| crystal | space group | observed | method | result |
|---|---|---|---|---|
| cubic CsHgCl3 | - | - | DFT-PBEsol | ν_VRH 0.343; longitudinal wave velocity of the polycrystalline aggregate 3.204 km/s; aggregate shear-wave velocity VS 1.566 km/s; Debye temperature derived from elastic moduli 169.7 K |
| Ca1 F6 Hg1 Rb2 | #225 | - | DFT-r2SCAN | ν_VRH 0.347; longitudinal wave velocity of the polycrystalline aggregate 4.200 km/s; aggregate shear-wave velocity VS 2.031 km/s; Debye temperature derived from elastic moduli 257.9 K |
| Cr6 In1 Si1 | #200 | - | DFT-PBEsol | ν_VRH 0.270; longitudinal wave velocity of the polycrystalline aggregate 6.935 km/s; aggregate shear-wave velocity VS 3.893 km/s; Debye temperature derived from elastic moduli 559.2 K |
| Au1 Sb1 Sn1 | #216 | - | vdW-DF-cx | ν_VRH 0.430; longitudinal wave velocity of the polycrystalline aggregate 3.019 km/s; aggregate shear-wave velocity VS 1.058 km/s; Debye temperature derived from elastic moduli 120.1 K |
| Cr1 Cs2 F6 Na1 | #225 | - | LDA+U | ν_VRH 0.282; longitudinal wave velocity of the polycrystalline aggregate 4.354 km/s; aggregate shear-wave velocity VS 2.399 km/s; Debye temperature derived from elastic moduli 322.4 K |
| NiZnC6N6 | Fm-3m | - | DFT-PBEsol | ν_VRH 0.393; longitudinal wave velocity of the polycrystalline aggregate 6.595 km/s; aggregate shear-wave velocity VS 2.772 km/s; Debye temperature derived from elastic moduli 348.5 K |
| Nb1 Ti1 V4 | #216 | - | DFT-PBEsol | ν_VRH 0.445; longitudinal wave velocity of the polycrystalline aggregate 5.602 km/s; aggregate shear-wave velocity VS 1.759 km/s; Debye temperature derived from elastic moduli 244.6 K |
| Cl6 Ge1 Sr1 | #225 | - | DFT-r2SCAN | ν_VRH 0.343 |
| Br6 Cs2 Ga1 Na1 | #225 | - | DFT-r2SCAN | ν_VRH 0.256; longitudinal wave velocity of the polycrystalline aggregate 2.887 km/s; aggregate shear-wave velocity VS 1.654 km/s; Debye temperature derived from elastic moduli 170.7 K |
| F6 Li1 N1 Rb2 | #225 | - | DFT (LDA) | ν_VRH 0.304 |
| A15 Ta3Au | Pm-3n | - | DFT-PBEsol | ν_VRH 0.347; longitudinal wave velocity of the polycrystalline aggregate 4.260 km/s; aggregate shear-wave velocity VS 2.064 km/s; Debye temperature derived from elastic moduli 266.8 K |
| Li3BiO4 | I-43m | - | DFT-HSE06 | ν_VRH 0.273; longitudinal wave velocity of the polycrystalline aggregate 5.095 km/s; aggregate shear-wave velocity VS 2.848 km/s; Debye temperature derived from elastic moduli 435.8 K |
| C15 NbCo2 | Fd-3m | Debye temperature 495 K (MgCu2 type, calorimetric, extrapolated to 0 K) | HSE12 | ν_VRH 0.327; longitudinal wave velocity of the polycrystalline aggregate 6.313 km/s; aggregate shear-wave velocity VS 3.201 km/s; Debye temperature derived from elastic moduli 463.0 K |
| In2 Zn1 | #225 | - | DFT-r2SCAN | ν_VRH 0.362; longitudinal wave velocity of the polycrystalline aggregate 3.166 km/s; aggregate shear-wave velocity VS 1.471 km/s; Debye temperature derived from elastic moduli 172.7 K |
| As1 Li1 Mg1 Pt1 | #216 | - | DFT-PBEsol | ν_VRH 0.372 |
| Rb2MgHgF6 | Fm-3m | - | DFT-r2SCAN | ν_VRH 0.327; longitudinal wave velocity of the polycrystalline aggregate 4.422 km/s; aggregate shear-wave velocity VS 2.240 km/s; Debye temperature derived from elastic moduli 298.5 K |